amorphous HfO2 with 6.7 F atoms/nm², surface Hf atom (bonded to 3 F and 3 O, and to Cl of the adsorbate; 2.6 Å below the adsorbate-free surface's top heavy atom) beside intact adsorbed TiCl4, adsorbed at an areal density of 0.84/nm² / PBEsol ΔSCF on r2SCAN+rVV10 geometries (remark: its lab check passed, but had no case like this; one small patch, and a learned potential made the glass; the surface is metastable, as it has a lower form; its calibration, in a metal, may not carry over; a bond of the surface opens; less sure for a transition metal in a compound) / Hf 4f7/2 binding energy (referenced to the vacuum level of the adsorbate-free surface, calibrated to one measured line): 21.87 eV